Simulation summary

tetragonal Mg2Si2Sr (I4/mmm) | r2SCAN | formation energy per atom: -0.38 eV per atom
monoclinic MoO18Te5 (P21) | r2SCAN+rVV10 | average volume per atom: 11.9 Å^3/atom
KTeO3 (Fm-3m) | r2SCAN+rVV10 | net magnetization: 0.00 μ_B/atom
monoclinic Bi12Te17 (C2/m) | r2SCAN+rVV10 | average volume per atom: 43.3 Å^3/atom
Li3Al2SbTe2Br2 (I-4m2) | r2SCAN+rVV10 | crystal density: 3.69 g/cm3 | ΔE vs. competing phases: 22 meV atom⁻¹ | E_coh: 3.36 eV per atom
cubic CoMn3V4 (Im-3m) | r2SCAN | average volume per atom: 12.4 Å^3/atom
rhombohedral F30Na6SrTh6 (R-3), (21-31) slab | r2SCAN+rVV10 (remark: perhaps lowered by a distortion) | surface energy γ: 0.90 J m-2
Al2TeO6 (P321) | r2SCAN | average volume per atom: 9.6 Å^3/atom
Ba2NiTiO6 (P-3m1) | r2SCAN+U | relative area of the most exposed facet family in the Wulff construction: 66 % | equilibrium crystal shape (ECS) flatness: 1 | Wulff crystal sphericity: 0.86
trigonal Al2Be2CaN4 (P-3m1) | r2SCAN | net magnetization: 0.00 μ_B/atom
monoclinic N7Ti9 (C2/m) | r2SCAN | incompressibility: 236 GPa
trigonal O2PZr2 (P-3m1), (01-11) slab | r2SCAN | work function Φ: 3.13 eV